Calculated properties

[r2SCAN+rVV10] orthorhombic TiAlAs2 (Pmn2_1): net spin moment = 0.00 μ_B/atom
[DFT (r2SCAN)] hexagonal V3W2B4C3 (P-6m2): net spin moment = 0.00 μ_B/atom
[r2SCAN+rVV10] trigonal NiMnS2 (P3m1): net spin moment = 0.00 μ_B/atom
[r2SCAN+U] spinel CoFe2O4 (Fd-3m): net spin moment = 1.00 μ_B/atom; vs expt.: saturation moment per atom 0.529 μB (inverse spinel, extrapolated to 0 K)
[DFT (r2SCAN)] monoclinic SrMgIn2O5 (C2/m): net spin moment = 0.00 μ_B/atom
[DFT (r2SCAN)] monoclinic BaSnSb2S6 (C2/c): net spin moment = 0.00 μ_B/atom
[r2SCAN+rVV10] PtSb2S4 (P4/ncc): net spin moment = 0.00 μ_B/atom
[r2SCAN+U] LiBa4MnWTeO12 (P-3m1): net spin moment = 0.00 μ_B/atom
[optB88-vdW] monoclinic Ti2CrCoAs2 (P2_1/m): net spin moment = 0.00 μ_B/atom
[r2SCAN+rVV10] tetragonal Au2MoO4(CO2) (I4/mcm): net spin moment = 0.00 μ_B/atom
[DFT (r2SCAN)] Cu3ScO3 (Pccm): net spin moment = 0.00 μ_B/atom
[DFT (r2SCAN)] Mg2GeS4 (Pnma): net spin moment = 0.00 μ_B/atom
[DFT (r2SCAN)] tetragonal TiGeO4 (I4_1/a): net spin moment = 0.00 μ_B/atom
[r2SCAN+rVV10] trigonal ordered GaSe0.75S0.25 (P3m1): net spin moment = 0.00 μ_B/atom
[r2SCAN+rVV10] Co2NBr (C2): net spin moment = 0.00 μ_B/atom
[HSE06+D3] trigonal PdCrSe3 (P-31m) (remark: the magnetic order is undecided): net spin moment = 0.00 μ_B/atom
[DFT (r2SCAN)] tetragonal V2Cr4Ga3N3 (I4mm): net spin moment = 0.00 μ_B/atom
[r2SCAN+rVV10] triclinic Ir2WTe6 (P-1): net spin moment = 0.00 μ_B/atom
[DFT (r2SCAN)] triclinic CaLa2IrO6 (P-1): net spin moment = 0.00 μ_B/atom
[SCAN] orthorhombic SbN (Pca2_1): net spin moment = 0.00 μ_B/atom
[DFT (r2SCAN)] brown phase BaNd2CuO5 (remark: 4f moments left out; the magnetic order is undecided): net spin moment = 0.11 μ_B/atom
[DFT (r2SCAN)] tetragonal CoMnFeCrN4 (P4/nmm): net spin moment = 0.51 μ_B/atom
[DFT (r2SCAN)] tetragonal Ca2NiN2 (I4/mmm): net spin moment = 0.00 μ_B/atom
[DFT (r2SCAN)] tetragonal Li8Zn2Ni6O15 (I4/mmm): net spin moment = 0.00 μ_B/atom